Relaxed structures from a DFT study of a free-standing (111) film of 6 cation layers cut from cubic (fluorite, Fm-3m) CeO2; 1×2 cell, bare, doped with 2 La for Ce and 1 O vacancy per 102 Å² cell

They can include metastable forms, forms that only their symmetry keeps from distorting, and reference structures, such as a clean host or a free molecule. Many lattices were held, and may come from another functional. Learned potentials proposed many of the starting structures, and made any amorphous part.

A film (46 Ce, 2 La and 95 O atoms), relaxed in r2SCAN+rVV10:
143
Lattice="7.6747 0 0 7.6747 13.293 0 0 0 31.4" pbc="T T F"
O 1.918 3.32 7.024
O 5.755 3.32 7.024
O 3.837 6.643 7.023
O 7.674 6.644 7.023
O 5.755 9.966 7.023
O 9.593 9.966 7.023
O 7.674 13.289 7.024
O 11.511 13.29 7.024
Ce 1.918 1.105 7.783
Ce 5.755 1.105 7.783
Ce 3.836 4.429 7.783
Ce 7.674 4.429 7.783
Ce 5.755 7.751 7.784
Ce 9.592 7.751 7.784
Ce 7.674 11.074 7.783
Ce 11.511 11.073 7.783
O 3.837 2.213 8.573
O 7.674 2.213 8.574
O 5.755 5.536 8.573
O 9.593 5.536 8.573
O 7.674 8.859 8.574
O 11.511 8.858 8.574
O 9.592 12.181 8.574
O 13.43 12.181 8.574
O 1.918 1.105 10.097
O 5.755 1.105 10.097
O 3.837 4.429 10.096
O 7.674 4.429 10.097
O 5.756 7.751 10.098
O 9.592 7.751 10.098
O 7.674 11.074 10.097
O 11.511 11.073 10.097
Ce 3.837 2.214 10.892
Ce 7.674 2.214 10.894
Ce 5.755 5.537 10.895
Ce 9.593 5.537 10.895
Ce 7.674 8.859 10.896
Ce 11.511 8.858 10.897
Ce 9.592 12.18 10.893
Ce 13.43 12.18 10.893
O 1.918 3.322 11.675
O 5.755 3.322 11.675
O 3.836 6.644 11.678
O 7.674 6.644 11.679
O 5.754 9.965 11.678
O 9.593 9.965 11.678
O 7.674 13.29 11.675
O 11.511 13.289 11.674
O 3.836 2.215 13.242
O 7.674 2.216 13.247
O 5.754 5.537 13.247
O 9.593 5.537 13.247
O 7.674 8.857 13.248
O 9.592 12.18 13.244
O 13.431 12.18 13.244
O 11.511 8.855 13.254
Ce 1.92 3.324 14.026
Ce 5.753 3.324 14.026
Ce 3.836 6.643 14.038
Ce 7.674 6.647 14.03
Ce 5.755 9.964 14.036
Ce 9.592 9.964 14.036
Ce 7.674 13.287 14.024
Ce 11.511 13.286 14.017
O 1.921 1.103 14.803
O 5.751 1.103 14.803
O 3.836 4.429 14.817
O 7.674 4.438 14.812
O 5.761 7.747 14.82
O 9.586 7.747 14.82
O 7.674 11.073 14.814
O 11.511 11.075 14.81
O 1.918 3.322 16.372
O 5.754 3.322 16.371
O 3.836 6.645 16.383
O 7.674 6.642 16.406
O 5.753 9.965 16.38
O 9.594 9.965 16.38
O 7.674 13.288 16.368
O 11.511 13.289 16.369
Ce 1.931 1.098 17.141
Ce 5.742 1.098 17.141
Ce 3.836 4.421 17.172
Ce 7.674 4.441 17.152
Ce 5.755 7.75 17.178
Ce 9.592 7.75 17.178
Ce 7.674 11.081 17.168
Ce 11.511 11.076 17.166
O 3.836 2.216 17.939
O 7.674 2.207 17.909
O 11.511 8.862 17.944
O 9.592 12.181 17.94
O 13.43 12.181 17.94
O 5.723 5.518 17.964
O 9.625 5.518 17.964
O 7.674 8.892 17.959
O 1.931 1.112 19.482
O 5.741 1.111 19.482
O 7.673 4.426 19.469
O 5.775 7.73 19.507
O 9.572 7.73 19.507
O 11.511 11.11 19.515
O 3.836 4.348 19.623
O 7.673 11.154 19.557
Ce 7.674 2.212 20.168
Ce 3.836 2.19 20.327
Ce 5.764 5.538 20.334
Ce 9.583 5.538 20.334
Ce 7.673 8.864 20.322
Ce 11.511 8.857 20.281
Ce 9.596 12.186 20.315
Ce 13.426 12.186 20.315
O 11.511 6.655 21.04
O 9.597 9.961 21.045
O 13.425 9.961 21.045
O 3.836 0.028 21.089
O 7.674 6.608 21.088
O 7.674 0.171 21.202
O 5.932 3.235 21.213
O 9.415 3.235 21.213
O 3.836 2.34 22.638
O 5.645 5.531 22.645
O 9.703 5.531 22.645
O 7.674 8.912 22.619
O 11.511 8.858 22.552
O 9.552 12.104 22.624
O 13.471 12.104 22.624
Ce 11.511 6.724 23.441
Ce 9.623 9.937 23.433
Ce 13.399 9.937 23.434
Ce 2.025 3.406 23.497
Ce 5.648 3.406 23.497
La 7.674 6.659 23.506
Ce 7.674 13.112 23.486
La 11.511 13.283 23.473
O 1.651 1.257 24.005
O 6.021 1.257 24.005
O 7.674 4.14 24.036
O 5.631 7.834 24.249
O 9.716 7.834 24.248
O 11.511 10.94 24.233
O 7.674 11.061 24.303
O 3.836 4.427 24.377

A film (46 Ce, 2 La and 95 O atoms), relaxed in r2SCAN+rVV10:
143
Lattice="7.6747 0 0 7.6747 13.293 0 0 0 31.4" pbc="T T F"
O 3.838 -0.001 7.019
O 1.92 3.323 7.018
O 5.757 3.322 7.018
O 3.838 6.646 7.017
O 7.675 6.646 7.017
O 5.757 9.969 7.018
O 9.594 9.968 7.018
O 7.676 13.292 7.019
Ce 1.919 1.107 7.778
Ce 5.756 1.107 7.778
Ce 3.838 4.431 7.777
Ce 7.675 4.431 7.778
Ce 5.756 7.753 7.778
Ce 9.594 7.753 7.778
Ce 7.675 11.076 7.777
Ce 11.513 11.075 7.778
O 3.838 2.215 8.568
O 7.675 2.215 8.568
O 5.757 5.539 8.568
O 9.594 5.539 8.568
O 7.675 8.861 8.569
O 11.513 8.861 8.569
O 9.594 12.183 8.569
O 13.431 12.184 8.569
O 1.919 1.107 10.091
O 5.757 1.107 10.091
O 3.838 4.431 10.091
O 7.675 4.432 10.091
O 5.757 7.753 10.092
O 9.593 7.753 10.092
O 7.675 11.076 10.092
O 11.512 11.075 10.092
Ce 3.838 2.217 10.887
Ce 7.675 2.216 10.889
Ce 5.756 5.54 10.89
Ce 9.594 5.54 10.89
Ce 7.675 8.861 10.891
Ce 11.512 8.86 10.892
Ce 9.593 12.182 10.888
Ce 13.431 12.183 10.888
O 0 0 11.67
O 1.919 3.325 11.67
O 5.756 3.325 11.67
O 3.838 6.646 11.672
O 7.675 6.647 11.674
O 5.755 9.967 11.673
O 9.594 9.967 11.673
O 11.512 13.291 11.669
O 3.838 2.219 13.237
O 7.675 2.219 13.242
O 5.755 5.54 13.242
O 9.594 5.54 13.242
O 7.675 8.86 13.244
O 11.512 8.857 13.248
O 9.592 12.183 13.238
O 13.432 12.183 13.239
Ce 0 -0.001 14.018
Ce 1.921 3.327 14.022
Ce 5.754 3.327 14.022
Ce 3.838 6.645 14.032
Ce 7.675 6.65 14.026
Ce 5.755 9.967 14.03
Ce 9.594 9.967 14.03
Ce 11.512 13.288 14.012
O 1.923 1.107 14.798
O 5.752 1.107 14.798
O 3.838 4.432 14.812
O 7.675 4.442 14.808
O 5.762 7.749 14.816
O 9.588 7.749 14.816
O 7.675 11.077 14.809
O 11.512 11.077 14.804
O 0 0.001 16.363
O 5.756 3.327 16.368
O 9.594 3.327 16.368
O 7.675 6.645 16.404
O 11.512 6.648 16.378
O 9.598 9.967 16.375
O 13.426 9.967 16.375
O 11.512 13.291 16.363
Ce 1.934 1.102 17.136
Ce 5.741 1.102 17.136
Ce 7.675 4.448 17.15
Ce 3.837 4.422 17.17
Ce 5.751 7.752 17.174
Ce 9.599 7.752 17.174
Ce 7.675 11.089 17.157
Ce 11.512 11.075 17.164
O 3.837 2.217 17.931
O 7.675 2.216 17.906
O 7.675 8.897 17.945
O 11.512 8.862 17.949
O 9.594 12.184 17.933
O 13.43 12.184 17.933
O 5.721 5.522 17.962
O 9.629 5.522 17.962
O 1.931 1.113 19.476
O 5.744 1.113 19.476
O 7.675 4.444 19.472
O 5.775 7.734 19.506
O 9.574 7.734 19.506
O 11.512 11.11 19.51
O 7.675 11.16 19.545
O 3.837 4.345 19.619
Ce 7.675 2.218 20.159
Ce 3.837 2.193 20.331
Ce 5.758 5.541 20.336
Ce 9.592 5.541 20.337
Ce 7.675 8.882 20.286
Ce 11.512 8.851 20.305
Ce 9.602 12.19 20.305
Ce 13.423 12.19 20.305
O 3.837 6.633 21.035
O 9.602 9.97 21.04
O 13.421 9.97 21.04
O 3.838 0.024 21.082
O 7.675 6.643 21.097
O 7.675 0.175 21.195
O 5.934 3.238 21.208
O 9.415 3.238 21.208
O 3.837 2.336 22.619
O 5.772 5.539 22.648
O 9.577 5.539 22.649
O 7.674 8.893 22.553
O 11.512 8.895 22.596
O 9.556 12.112 22.621
O 13.469 12.112 22.621
Ce 7.674 6.724 23.401
Ce 9.609 9.949 23.427
Ce 13.414 9.949 23.427
Ce 2.003 3.411 23.496
Ce 5.671 3.411 23.496
Ce 7.675 13.122 23.469
La 11.512 13.287 23.469
La 11.512 6.694 23.551
O 1.635 1.266 23.996
O 6.039 1.265 23.996
O 7.675 4.213 24.084
O 5.915 7.839 24.242
O 9.434 7.84 24.242
O 11.513 10.949 24.254
O 7.675 11.049 24.272
O 3.838 4.332 24.383

A film (46 Ce, 2 La and 95 O atoms), relaxed in r2SCAN+rVV10:
143
Lattice="7.6747 0 0 7.6747 13.293 0 0 0 31.3" pbc="T T F"
O 1.919 3.313 6.988
O 5.758 3.313 6.988
O 3.838 6.636 6.987
O 7.676 6.636 6.989
O 5.756 9.959 6.987
O 9.595 9.959 6.987
O 7.676 13.283 6.988
O 11.513 13.282 6.988
Ce 1.919 1.098 7.747
Ce 5.757 1.098 7.748
Ce 3.838 4.421 7.748
Ce 7.675 4.421 7.748
Ce 5.757 7.744 7.748
Ce 9.594 7.744 7.748
Ce 7.676 11.067 7.747
Ce 11.513 11.066 7.748
O 3.838 2.206 8.537
O 7.676 2.205 8.539
O 5.756 5.528 8.538
O 9.595 5.528 8.539
O 7.676 8.852 8.539
O 11.513 8.851 8.54
O 9.594 12.174 8.538
O 13.433 12.174 8.538
O 1.92 1.097 10.061
O 5.756 1.097 10.061
O 3.838 4.421 10.062
O 7.675 4.422 10.062
O 5.758 7.743 10.062
O 9.593 7.744 10.063
O 7.676 11.067 10.063
O 11.513 11.067 10.061
Ce 3.838 2.206 10.857
Ce 7.676 2.205 10.859
Ce 5.757 5.529 10.859
Ce 9.595 5.529 10.86
Ce 7.676 8.852 10.86
Ce 11.513 8.851 10.862
Ce 9.594 12.174 10.858
Ce 13.432 12.173 10.858
O 1.919 3.313 11.641
O 5.758 3.313 11.641
O 3.839 6.637 11.643
O 7.676 6.637 11.646
O 5.756 9.958 11.643
O 9.596 9.959 11.643
O 7.676 13.284 11.641
O 11.513 13.282 11.641
O 3.838 2.207 13.208
O 7.676 2.207 13.215
O 5.755 5.529 13.212
O 9.596 5.53 13.213
O 7.677 8.854 13.213
O 11.514 8.85 13.218
O 9.593 12.174 13.21
O 13.434 12.174 13.21
Ce 1.922 3.314 13.993
Ce 5.754 3.314 13.992
Ce 3.84 6.636 14
Ce 7.676 6.641 13.993
Ce 5.758 9.96 14.001
Ce 9.596 9.961 13.999
Ce 7.676 13.282 13.994
Ce 11.513 13.28 13.987
O 1.924 1.096 14.775
O 5.752 1.094 14.773
O 3.838 4.419 14.783
O 7.675 4.43 14.776
O 5.765 7.742 14.781
O 9.589 7.744 14.783
O 7.677 11.069 14.782
O 11.514 11.071 14.777
O 1.918 3.312 16.34
O 5.756 3.311 16.337
O 3.841 6.643 16.341
O 5.755 9.962 16.345
O 9.601 9.964 16.346
O 7.675 13.282 16.341
O 11.512 13.28 16.343
O 7.677 6.638 16.367
Ce 1.934 1.093 17.123
Ce 5.738 1.091 17.119
Ce 3.841 4.407 17.137
Ce 7.674 4.433 17.113
Ce 5.757 7.743 17.137
Ce 9.6 7.748 17.132
Ce 7.677 11.081 17.134
Ce 11.514 11.071 17.138
O 3.835 2.208 17.911
O 7.672 2.2 17.886
O 5.723 5.51 17.921
O 9.632 5.517 17.914
O 7.68 8.89 17.916
O 11.518 8.857 17.913
O 9.593 12.178 17.92
O 13.432 12.171 17.914
O 7.68 4.436 19.421
O 1.927 1.108 19.474
O 5.734 1.099 19.46
O 5.787 7.725 19.462
O 9.583 7.734 19.462
O 7.678 11.139 19.531
O 11.51 11.096 19.493
O 3.838 4.344 19.581
Ce 7.663 2.21 20.146
Ce 11.521 8.848 20.249
Ce 3.842 2.193 20.34
Ce 5.771 5.52 20.294
Ce 9.596 5.532 20.263
Ce 7.679 8.863 20.259
Ce 9.592 12.187 20.3
Ce 13.423 12.179 20.292
O 3.856 6.643 20.995
O 5.754 9.932 21.02
O 9.604 9.948 21.035
O 3.834 0.013 21.07
O 7.692 6.618 21.052
O 7.651 0.159 21.177
O 5.933 3.244 21.159
O 9.407 3.271 21.179
O 9.669 5.605 22.543
O 3.797 2.319 22.629
O 5.742 5.632 22.589
O 7.678 8.835 22.565
O 11.519 8.817 22.557
O 9.54 12.096 22.614
O 13.444 12.059 22.59
Ce 7.701 6.674 23.361
Ce 11.531 6.694 23.382
Ce 5.737 9.911 23.407
Ce 9.611 9.925 23.403
Ce 2.025 3.467 23.457
Ce 7.637 13.102 23.475
La 11.508 13.274 23.452
La 5.71 3.412 23.589
O 1.533 1.34 23.954
O 5.995 1.076 24.081
O 7.814 4.474 24.092
O 5.774 7.774 24.192
O 9.586 7.759 24.165
O 11.49 10.895 24.214
O 7.66 10.975 24.249
O 3.765 4.582 24.313

A film (46 Ce, 2 La and 95 O atoms), relaxed in r2SCAN+rVV10:
143
Lattice="7.6747 0 0 7.6747 13.293 0 0 0 31.4" pbc="T T F"
O 3.837 0.002 7.025
O 7.674 0.003 7.025
O 1.918 3.323 7.026
O 5.756 3.323 7.025
O 3.837 6.646 7.024
O 7.674 6.646 7.025
O 9.593 9.971 7.022
O 13.43 9.971 7.022
Ce 1.918 1.109 7.786
Ce 5.756 1.109 7.785
Ce 3.837 4.431 7.786
Ce 7.674 4.431 7.786
Ce 5.755 7.755 7.783
Ce 9.593 7.755 7.783
Ce 7.674 11.079 7.781
Ce 11.512 11.079 7.782
O 3.837 2.217 8.578
O 7.674 2.217 8.578
O 5.755 5.538 8.576
O 9.594 5.539 8.575
O 7.674 8.864 8.572
O 11.511 8.863 8.572
O 9.592 12.186 8.574
O 13.431 12.186 8.573
O 1.919 1.108 10.1
O 5.756 1.107 10.1
O 3.837 4.431 10.101
O 7.674 4.432 10.1
O 5.756 7.755 10.095
O 9.592 7.756 10.095
O 7.674 11.079 10.096
O 11.511 11.079 10.095
Ce 3.837 2.217 10.898
Ce 7.674 2.217 10.899
Ce 5.755 5.54 10.897
Ce 9.593 5.54 10.896
Ce 7.674 8.863 10.892
Ce 11.512 8.862 10.893
Ce 9.593 12.185 10.893
Ce 13.431 12.184 10.893
O 0 0.001 11.68
O 5.757 3.322 11.68
O 9.592 3.323 11.68
O 7.674 6.65 11.678
O 11.511 6.649 11.675
O 9.593 9.97 11.676
O 13.429 9.969 11.674
O 11.511 13.292 11.679
O 5.752 5.54 13.245
O 9.596 5.54 13.244
O 7.673 8.866 13.244
O 11.512 8.862 13.244
O 9.592 12.183 13.249
O 13.432 12.181 13.244
O 3.837 2.217 13.25
O 7.675 2.215 13.256
Ce 5.754 3.326 14.035
Ce 9.595 3.328 14.031
Ce 11.511 6.65 14.033
Ce 7.673 6.654 14.028
Ce 5.754 9.966 14.03
Ce 9.594 9.967 14.029
Ce 7.674 13.29 14.029
Ce 11.513 13.286 14.024
O 1.924 1.105 14.817
O 5.752 1.095 14.811
O 3.835 4.437 14.821
O 7.676 4.448 14.808
O 5.755 7.754 14.813
O 9.591 7.757 14.807
O 7.671 11.075 14.819
O 11.515 11.071 14.813
O 5.764 3.315 16.364
O 9.586 3.331 16.377
O 7.675 6.677 16.385
O 11.506 6.67 16.38
O 5.756 9.958 16.384
O 9.594 9.969 16.374
O 7.679 13.278 16.383
O 11.51 13.266 16.38
Ce 1.935 1.102 17.149
Ce 7.676 4.45 17.15
Ce 5.744 1.101 17.151
Ce 3.83 4.433 17.172
Ce 5.752 7.752 17.173
Ce 9.594 7.757 17.169
Ce 7.675 11.08 17.162
Ce 11.513 11.068 17.169
O 3.844 2.211 17.888
O 7.672 2.21 17.916
O 5.744 5.532 17.893
O 9.596 5.572 17.936
O 7.687 8.901 17.98
O 11.501 8.873 17.976
O 9.596 12.152 17.966
O 13.43 12.151 17.963
O 1.875 1.045 19.498
O 5.809 1.044 19.499
O 7.766 4.394 19.482
O 5.768 7.828 19.53
O 9.582 7.753 19.534
O 3.719 4.449 19.582
O 7.675 11.139 19.594
O 11.514 11.099 19.558
Ce 7.689 2.198 20.192
Ce 9.588 5.548 20.335
Ce 7.675 8.873 20.311
Ce 11.514 8.868 20.316
Ce 9.591 12.182 20.321
Ce 13.437 12.186 20.324
La 3.837 2.205 20.378
La 5.764 5.524 20.352
O 9.594 9.966 21.129
O 13.431 9.982 21.147
O 7.744 6.678 21.205
O 11.447 6.729 21.203
O 11.511 13.219 21.225
O 7.682 0.131 21.277
O 6.013 3.175 21.395
O 9.369 3.219 21.37
O 9.63 5.557 22.742
O 7.675 8.876 22.67
O 11.512 8.915 22.716
O 9.595 12.132 22.699
O 13.431 12.146 22.711
O 5.728 5.587 22.818
O 3.842 2.235 22.866
Ce 7.682 6.693 23.436
Ce 11.51 13.239 23.427
Ce 11.509 6.708 23.474
Ce 5.756 9.953 23.466
Ce 9.594 9.956 23.458
Ce 7.675 13.142 23.53
Ce 2.014 3.405 23.568
Ce 5.671 3.403 23.585
O 1.687 1.188 24.085
O 5.999 1.199 24.105
O 7.684 4.222 24.145
O 9.568 7.79 24.249
O 5.78 7.825 24.256
O 7.683 11.03 24.296
O 11.505 11.16 24.271
O 3.827 4.486 24.378

A film (46 Ce, 2 La and 95 O atoms), relaxed in r2SCAN+rVV10:
143
Lattice="7.6747 0 0 7.6747 13.293 0 0 0 31.3" pbc="T T F"
O 0.027 0.008 6.987
O 3.864 0.008 6.986
O 1.946 3.332 6.987
O 5.783 3.331 6.987
O 3.864 6.652 6.99
O 7.702 6.652 6.99
O 5.783 9.976 6.989
O 9.621 9.976 6.989
Ce 1.945 1.116 7.746
Ce 5.782 1.116 7.746
Ce 3.864 4.438 7.749
Ce 7.701 4.438 7.748
Ce 7.701 11.085 7.747
Ce 11.539 11.085 7.746
Ce 5.783 7.76 7.75
Ce 9.62 7.76 7.75
O 3.864 2.223 8.538
O 7.701 2.224 8.538
O 5.783 5.545 8.541
O 9.62 5.544 8.541
O 7.702 8.868 8.54
O 11.539 8.868 8.54
O 9.62 12.193 8.535
O 13.457 12.194 8.535
O 1.944 1.116 10.059
O 5.783 1.117 10.059
O 3.864 4.436 10.064
O 7.701 4.437 10.064
O 5.783 7.76 10.064
O 9.619 7.759 10.064
O 7.701 11.087 10.059
O 11.539 11.086 10.059
Ce 3.863 2.222 10.86
Ce 7.701 2.223 10.859
Ce 5.783 5.543 10.861
Ce 9.619 5.543 10.862
Ce 7.701 8.87 10.859
Ce 11.538 8.87 10.859
Ce 9.62 12.194 10.855
Ce 13.456 12.195 10.855
O 0.025 0.01 11.64
O 3.864 0.01 11.638
O 1.945 3.327 11.646
O 5.782 3.328 11.646
O 3.864 6.651 11.643
O 7.7 6.652 11.645
O 5.783 9.98 11.637
O 9.619 9.979 11.636
O 3.864 2.218 13.217
O 7.7 2.221 13.217
O 5.783 5.539 13.216
O 9.619 5.54 13.215
O 7.702 8.873 13.21
O 11.536 8.873 13.205
O 9.621 12.196 13.202
O 13.454 12.198 13.207
Ce 0.026 0.011 13.99
Ce 3.862 0.006 13.995
Ce 1.945 3.323 14.003
Ce 5.78 3.325 14.001
Ce 3.863 6.649 13.99
Ce 7.7 6.653 13.994
Ce 5.78 9.984 13.988
Ce 9.62 9.983 13.988
O 1.943 1.101 14.783
O 5.782 1.109 14.789
O 3.863 4.428 14.784
O 7.7 4.433 14.79
O 5.778 7.767 14.763
O 9.622 7.763 14.769
O 7.703 11.102 14.765
O 11.532 11.091 14.776
O 1.944 3.293 16.349
O 3.87 6.647 16.33
O 7.692 6.659 16.336
O 5.785 10.01 16.318
O 9.611 9.996 16.332
O 0.022 0.013 16.362
O 3.864 0.005 16.355
O 5.781 3.309 16.358
Ce 1.946 1.108 17.143
Ce 5.778 1.111 17.143
Ce 3.863 4.432 17.138
Ce 7.7 4.441 17.132
Ce 5.768 7.759 17.105
Ce 9.629 7.761 17.107
Ce 7.697 11.101 17.11
Ce 11.537 11.079 17.13
O 9.622 5.519 17.844
O 11.555 8.893 17.844
O 3.857 2.198 17.949
O 5.779 5.537 17.897
O 7.676 8.905 17.864
O 9.629 12.184 17.943
O 13.443 12.192 17.946
O 7.704 2.222 17.951
O 5.845 7.703 19.445
O 9.553 7.813 19.412
O 1.928 1.085 19.517
O 5.793 1.094 19.526
O 3.947 4.404 19.501
O 7.621 4.435 19.528
O 7.695 11.105 19.472
O 11.538 11.144 19.582
Ce 7.701 8.862 20.14
Ce 3.866 2.223 20.293
Ce 7.697 2.222 20.289
Ce 5.793 5.53 20.282
La 9.614 5.556 20.312
La 11.542 8.864 20.327
Ce 9.611 12.197 20.296
Ce 13.457 12.197 20.297
O 3.857 0.043 21.119
O 5.785 3.293 21.137
O 7.695 13.273 21.125
O 1.944 3.241 21.154
O 3.957 6.612 21.235
O 7.663 6.867 21.306
O 5.989 9.915 21.289
O 9.403 9.935 21.285
O 7.694 2.179 22.649
O 3.878 2.224 22.692
O 5.815 5.463 22.69
O 9.651 12.238 22.669
O 13.407 12.225 22.653
O 9.656 5.507 22.8
O 11.524 8.908 22.821
Ce 7.691 0.031 23.397
Ce 3.863 0.059 23.432
Ce 1.957 3.29 23.447
Ce 3.937 6.574 23.397
Ce 5.794 3.287 23.45
Ce 7.708 6.493 23.516
Ce 9.696 10.07 23.504
Ce 13.346 10.055 23.503
O 9.273 7.962 24.047
O 5.964 7.832 24.053
O 7.673 10.925 24.066
O 1.927 1.126 24.226
O 5.812 1.094 24.232
O 7.71 4.342 24.273
O 3.929 4.459 24.25
O 11.544 11.158 24.314

A film (46 Ce, 2 La and 95 O atoms), relaxed in r2SCAN+rVV10:
143
Lattice="7.6747 0 0 7.6747 13.293 0 0 0 31.4" pbc="T T F"
O 1.909 3.307 7.015
O 5.747 3.307 7.015
O 3.828 6.628 7.015
O 7.665 6.628 7.015
O 5.747 9.953 7.012
O 9.584 9.953 7.012
O 7.666 13.278 7.014
O 11.503 13.278 7.013
Ce 1.91 1.093 7.774
Ce 5.747 1.093 7.774
Ce 3.828 4.415 7.777
Ce 7.666 4.415 7.776
Ce 5.747 7.736 7.774
Ce 9.584 7.736 7.774
Ce 7.666 11.061 7.771
Ce 11.503 11.061 7.77
O 3.828 2.2 8.567
O 7.665 2.2 8.566
O 5.747 5.522 8.567
O 9.584 5.522 8.567
O 7.666 8.845 8.563
O 11.503 8.845 8.563
O 9.585 12.169 8.562
O 13.421 12.169 8.562
O 1.909 1.093 10.088
O 5.747 1.093 10.088
O 3.828 4.415 10.091
O 7.665 4.415 10.091
O 5.746 7.738 10.087
O 9.585 7.738 10.087
O 7.665 11.063 10.084
O 11.503 11.062 10.085
Ce 3.828 2.201 10.887
Ce 7.666 2.202 10.886
Ce 5.747 5.524 10.89
Ce 9.584 5.524 10.89
Ce 7.666 8.845 10.884
Ce 11.503 8.846 10.884
Ce 9.585 12.168 10.88
Ce 13.421 12.168 10.88
O 1.91 3.308 11.672
O 5.746 3.308 11.672
O 3.828 6.632 11.671
O 7.665 6.632 11.669
O 5.748 9.954 11.664
O 9.583 9.954 11.664
O 7.666 13.277 11.666
O 11.503 13.279 11.667
O 3.828 2.203 13.245
O 7.665 2.204 13.24
O 5.749 5.524 13.243
O 9.582 5.524 13.243
O 7.665 8.847 13.237
O 11.503 8.85 13.231
O 9.585 12.168 13.233
O 13.421 12.168 13.232
Ce 5.748 3.312 14.024
Ce 9.582 3.312 14.024
Ce 7.665 6.638 14.031
Ce 11.503 6.641 14.026
Ce 5.747 9.953 14.019
Ce 9.584 9.953 14.019
Ce 7.665 13.271 14.008
Ce 11.503 13.274 14.014
O 1.904 1.086 14.8
O 5.751 1.085 14.8
O 3.828 4.428 14.809
O 7.665 4.42 14.819
O 5.739 7.749 14.802
O 9.591 7.749 14.803
O 7.665 11.061 14.8
O 11.503 11.057 14.802
O 1.91 3.292 16.37
O 5.746 3.292 16.37
O 7.666 6.67 16.361
O 11.503 6.657 16.389
O 9.58 9.972 16.372
O 13.426 9.972 16.371
O 7.666 13.258 16.364
O 11.503 13.256 16.358
Ce 1.894 1.086 17.134
Ce 5.762 1.086 17.134
Ce 3.828 4.436 17.146
Ce 11.503 11.069 17.149
Ce 7.666 4.415 17.164
Ce 5.751 7.747 17.171
Ce 9.58 7.747 17.171
Ce 7.666 11.059 17.157
O 3.829 2.148 17.907
O 7.666 2.171 17.929
O 5.785 5.535 17.885
O 9.547 5.535 17.885
O 7.665 8.881 17.958
O 11.503 8.903 17.956
O 9.586 12.168 17.967
O 13.42 12.168 17.967
O 3.829 4.328 19.434
O 1.88 1.095 19.514
O 5.777 1.095 19.514
O 5.737 7.831 19.51
O 9.595 7.831 19.51
O 7.666 4.238 19.615
O 7.666 11.113 19.556
O 11.504 11.143 19.579
Ce 3.829 2.207 20.175
Ce 7.666 2.182 20.342
Ce 7.666 8.87 20.313
Ce 11.503 8.881 20.307
Ce 9.587 12.189 20.306
Ce 13.42 12.189 20.307
La 5.738 5.522 20.365
La 9.594 5.522 20.365
O 9.584 9.992 21.133
O 13.423 9.991 21.134
O 7.666 0.012 21.166
O 3.828 0.135 21.231
O 11.503 6.742 21.262
O 7.666 6.761 21.253
O 2.115 3.146 21.357
O 5.542 3.146 21.357
O 7.666 2.241 22.735
O 11.503 8.933 22.694
O 7.666 8.952 22.724
O 9.574 12.164 22.662
O 13.432 12.165 22.662
O 5.766 5.572 22.859
O 9.566 5.572 22.859
Ce 11.503 6.746 23.445
Ce 7.666 13.275 23.414
Ce 7.666 6.729 23.484
Ce 9.576 9.987 23.452
Ce 13.431 9.987 23.453
Ce 11.503 13.161 23.504
Ce 5.845 3.395 23.568
Ce 9.487 3.394 23.568
O 2.088 1.165 24.089
O 5.567 1.166 24.089
O 3.828 4.09 24.134
O 5.729 7.853 24.255
O 9.603 7.852 24.255
O 11.503 11.107 24.288
O 7.666 11.206 24.262
O 7.666 4.425 24.388
